Within r2SCAN+rVV10, initially bare β-Si3N4(10-10), after adsorbing 0.8 HBr per nm² (1.32 nm² cell) (remark: a rebuilt layer, which a real surface needn't reach; from a provisional projection) is found to have a mean H-N ICOHP (added H bonded to 1 N) of -8.62 eV and a mean H-N bond order ICOBI (added H bonded to 1 N) of 0.81.
An O atom (bonded to 3 In and 1 Zn; 3.43 Å from the defect) at an O vacancy holding one H (charge +1; as H on metal; the missing O was bonded to 2 In and 2 Zn; nearest metals Zn at 1.8 Å, Zn at 2.0 Å, In at 2.1 Å, In at 3.0 Å and In at 3.7 Å) in amorphous ternary oxide containing indium and zinc in a mole ratio of 2 to 1 was studied in HSE06 on r2SCAN geometries (remark: such values missed their lab check; a learned potential made the glass; includes a lasting rearrangement of the glass), where its quadrupole coupling C_Q of ¹⁷O equals 1.02 MHz.
An O atom (bonded to 1 In and 2 Ga; 2.66 Å from the defect) at an O vacancy holding one H (charge +1; as H on metal; the missing O was bonded to 3 Ga; nearest metals Ga at 1.9 Å, Ga at 2.2 Å, Ga at 2.5 Å, Ga at 3.4 Å and Ga at 3.4 Å) in amorphous ternary oxide containing indium and gallium in a mole ratio of 1 to 5 was studied in LAK on r2SCAN geometries (remark: such values missed their lab check; a learned potential made the glass; includes a lasting rearrangement of the glass), where its quadrupole coupling C_Q of ¹⁷O equals 4.76 MHz.
An O atom (in CH3O; bonded to C, and to W of the surface) of reacted Si(nPr)(OMe)3 (split into C5H13O2Si (on W) and CH3O (on W)) on W(110) (clean surface) (adsorbate coverage of 0.67 per nm²) was studied in PBEsol ΔSCF on r2SCAN+rVV10 geometries (remark: its lab check passed, but had no case like this; other products may be lower), where its core-level O 1s binding energy (from the Fermi level, calibrated to one measured line) equals 531.21 eV.
Within RPBE on r2SCAN geometries, substitutional Y on the Ni site in amorphous Ni50Ta50 (mean of the per-site values) (remark: the same calculation in r2SCAN missed its lab check; a learned potential made the glass; some hops differ from the host atom's; only 1 site gave a value; sites were chosen for an easy hop of the host's atom) is found to have an activation energy of the vacancy hop relative to Ni's own (barrier difference less binding) of -1.75 eV.
An ordered monolayer of the phosphonic acid C6H7O3P (R-PO(OH)2 → RPO3H* + ½ H2, R = phenyl) on unmodified iridium (111) (5.24 molecules/nm², 2 per cell) was studied in r2SCAN+rVV10 on rev-vdW-DF2 geometries (remark: not checked against measurements), where its work function of the uncoated surface equals 5.63 eV.
The Ar interstitial in hexagonal InN (under the most favourable growth conditions for the dopant, Δμ_Ar = 0 eV relative to the elemental phase) was studied in r2SCAN with HSE06 band edges (remark: an unsure finite-size correction; a lower state may be missing; not checked against measurements), where its formation energy with Fermi level at valence band top (charge 0) equals 6.19 eV and its formation energy with Fermi level in mid gap equals 6.19 eV.
The band of the antisymmetric deformation of CH3 bonded to N (the lower in wavenumber of 2 such; one mode per cell) at the reacting site before the step O-Hf(NEtMe)(OH)2* + H2O → O-Hf(OH)3* + HNEtMe (earlier: Hf(NEtMe)4 binds at O-H and loses NEtMe as HNEtMe, then H2O replaces the grafted group's NEtMe with OH, releasing HNEtMe (twice)) on α-cristobalite SiO2(101) with a single-silanol density of 4.9 nm⁻² (slab model with a cell area of 1.6 nm²) was studied in rev-vdW-DF2 (remark: not checked against measurements), where its infrared intensity (per cell, field normal to the surface) equals 2.2 km/mol.
gaseous B(vinyl)3 (name: trivinylborane) was studied in G0W0@ωB97X-D3(BJ)//ωB97X-D3(BJ), where its binding energy of occupied level 1 (counted from the highest, with levels of like energy grouped) equals 10.0 eV, its binding energy of occupied level 2 (counted from the highest, with levels of like energy grouped) equals 11.2 eV, its binding energy of occupied level 3 (counted from the highest, with levels of like energy grouped) equals 11.2 eV, its binding energy of occupied level 4 (counted from the highest, with levels of like energy grouped) equals 13.5 eV, its binding energy of occupied level 5 (counted from the highest, with levels of like energy grouped) equals 13.8 eV and its binding energy of occupied level 6 (counted from the highest, with levels of like energy grouped) equals 14.5 eV.
Within HSE06 hybrid DFT, a defect pair of a C dopant on a N site and an O-on-N antisite in sinoite (Si2N2O) (charge +1, spin 1/2, about C1 symmetry, nucleus: C with 3 Si at 1.79 to 1.82 Å, part of the defect and with the most spin) is found to have an isotropic ¹³C hyperfine coupling a of 61.7 MHz, an axial ¹³C hyperfine coupling b (A∥ = a + 2b) of 67.4 MHz, a net spin on the atom (in its Voronoi cell) of 0.797 electrons, a net s spin on the atom (in its PAW sphere) of 0.022 electrons and a net p spin on the atom (in its PAW sphere) of 0.377 electrons.
Within rev-vdW-DF2, SiBrCH3 on Mo(110) (remark: some starts fell apart, so it may be short-lived) is found to have a shortest bond from adsorbate C to surface Mo of 2.70 Å, a shortest bond from adsorbate H to surface Mo of 2.17 Å, a shortest bond from adsorbate Si to surface Mo of 2.47 Å, a longest C-H bond length within the adsorbate of 1.14 Å, a C-Si bond length within the adsorbate of 1.92 Å and a Si-Br bond length within the adsorbate of 2.30 Å.
cyclo[C(CH3)(SiCl3)CHCHCHCH] adsorbed on Si-terminated ZrSi2(021) (axes c < a < b) was studied in detailed balance with unit sticking on r2SCAN+rVV10//rev-vdW-DF2 (remark: the same calculation in rev-vdW-DF2 missed its lab check on binding energies), where its log10 of the desorption rate constant in s⁻¹ (200 °C) equals 5.8, its log10 of the desorption rate constant in s⁻¹ (300 °C) equals 8.0 and its log10 of the desorption rate constant in s⁻¹ (400 °C) equals 9.6.